Simulation summary

Calculations on V$_\text{Mg}^{0}$ in rhombohedral MgK$_2$C$_2$O$_6$ in R$\bar{3}$m (simulation box of 44 atoms) with GGA-PBEsol (remark: doubtful: the moment doesn't fit the electron count, so bands are partly filled on this k-mesh) yield a total spin moment per cell of 1.78 μB and a maximum local spin moment of 0.072 μB.

Calculations on V$_\text{Co}^{0}$ in tetragonal Al$_2$CoTa in P4/mmm (simulation box of 32 atoms) with r²SCAN yield a mean outward displacement of first-shell atoms from the defect site of -0.061 Å and a maximum host-atom displacement of 0.061 Å.

Calculations on V$_\text{Al}^{0}$ (site 3 of 3) in trigonal ordered Al$_{0.75}$Ga$_{0.25}$N in P3m1 (32-atom supercell, elemental reference states) with SCAN (remark: doubtful: it includes the strain energy of another functional's geometry) yield a defect formation enthalpy ΔH$_f$ of 9.01 eV.

With MEAM (force field), we obtain for WNi8 in I4/mmm a V/N of 11.3 Å³/atom.

Calculations on a (10$\bar{1}$1)-oriented rhombohedral Sr$_4$S$_3$ surface in R$\bar{3}$m (10.9 Å thick film) with DFT-LDA yield a WF of 3.51 eV.

Calculations on F$_\text{i}^{0}$ in monoclinic SnGe$_2$Si$_9$ in Cm (36-atom supercell, elemental reference states) with r²SCAN yield a defect formation enthalpy ΔH$_f$ of -1.72 eV.

With HSE, we obtain for monoclinic Y$_3$LaSi$_4$ in Cm a formation energy per atom of -0.87 eV atom⁻¹.

Calculations on a (100)-oriented tetragonal RuWV surface in P4/nmm (6.1 Å thick film) with r²SCAN yield a WF of 4.09 eV.

With GGA-PBEsol, we obtain for In2Te in C2/m a formation energy per atom of -0.16 eV atom⁻¹. As measured, In2Te (phase not stated) has a formation enthalpy of -19 kcal/mol, or -0.275 eV/atom (298 K).

Calculations on monoclinic Al$_2$S$_3$ in C2/m with HSE yield a computed largest energy gap near the Fermi level of 2.656 eV and a computed energy gap between occupied and unoccupied states of 2.656 eV. When Al2S3 (P61) is measured, the band gap is 4.1 eV.

Calculations on a (11$\bar{2}$0)-oriented trigonal Cd$_3$S$_2$Te surface in P3m1 (6.4 Å thick film) with r²SCAN yield an E$_{surf}$ of 0.35 J m⁻².

With MACE-MPA-0 (machine-learned potential), we obtain for orthorhombic MoP in Pnma a formation energy per atom of -0.63 eV atom⁻¹.

With GGA-PBEsol, we obtain for V$_\text{Si}^{0}$ (next to 4 Ge) in tetragonal SnSi$_4$CGe$_4$ in I$\bar{4}$m2 (simulation box of 50 atoms) a density of electronic states g(E) within roughly 0.4 eV on either side of the Fermi level of 0.162 states/eV per atom.

Calculations on Ni8Cu2Au in C2/m with GGA-PBEsol yield a density of electronic states g(E) within roughly 0.4 eV on either side of the Fermi level of 1.396 states/eV per atom, a spin polarization near E$_F$ of -51.82 %, a maximum local spin moment of 0.588 μB and an excess enthalpy over a mechanical mixture of C2/m Ni$_8$Cu$_3$ and C2/m Ni$_8$Au$_3$ of -2.348 meV atom⁻¹.

Calculations on ScAlGeSe in I-4m2 with TPSS yield a V/N of 20.3 Å³/atom.

Calculations on a neutral Br interstitial in Cs2NbBr2I4 in I4/mmm (36-atom cell, from the pure elements) with r2SCAN+SOC (remark: doubtful: it includes the strain energy of another functional's geometry) yield a defect formation enthalpy ΔH$_f$ of -0.05 eV.

With r²SCAN, we obtain for tetragonal Zn$_2$AgPt$_2$ in P4/mbm a computed electronic band gap of 0.00 eV.

With r²SCAN, we obtain for V$_\text{Te}^{0}$ (site 2 of 3) in monoclinic Pb$_4$GeTe$_5$ in C2/m (simulation box of 30 atoms) a mean outward displacement of first-shell atoms from the defect site of -0.170 Å and a maximum host-atom displacement of 0.424 Å.

Calculations on Cu$_\text{i}^{0}$ in monoclinic CrCuSrS$_3$ in P2$_1$/m (simulation box of 24 atoms) with GGA-PBEsol (remark: doubtful: the moment doesn't fit the electron count, so bands are partly filled on this k-mesh) yield a total spin moment per cell of 11.22 μB and a maximum local spin moment of 2.628 μB.

With r2SCAN+SOC, we obtain for the (010) surface of Mg3Ga2Al in Ibam (14.2 Å film) a computed electronic band gap of 0.00 eV.

With HSE, we obtain for a (001)-oriented monoclinic YP$_5$ surface in P2$_1$/m (15.5 Å thick film) (remark: doubtful) a WF of 3.94 eV.

Calculations on a (100)-oriented tetragonal Ga$_3$V$_5$ surface in I$\bar{4}$m2 (5.5 Å thick film) with r²SCAN yield an average nearest-neighbor distance of 2.553 Å, a vertical distance between the film's topmost and bottommost nuclei of 3.953 Å and a separation of the closest pair of atoms of 2.445 Å.

Calculations on V$_\text{Cu}^{0}$ (5-fold site) in tetragonal Cu$_3$MgBa$_2$As$_4$ in P$\bar{4}$m2 (30-atom supercell, elemental reference states) with r²SCAN yield a defect formation enthalpy ΔH$_f$ of 0.56 eV.

With HSE, we obtain for the (100) surface of stannite Cu2CdSiTe4 in I-42m (15.2 Å film) a computed electronic band gap of 1.10 eV.